Simulation summary

1. PdCu₄Zn₅, slab model of the (110) surface, approximately 8 Å thick, with Cd on the outermost Zn sites: DFT (PBEsol) work function φ 4.42 eV
2. monoclinic Mo₂Ru₃Si₃Ge₂ [P2/m], neutral vacant Ge site (VGe), 30-site supercell, all Δμ = 0 relative to the elemental phases: r2SCAN meta-GGA formation energy E_f 0.66 eV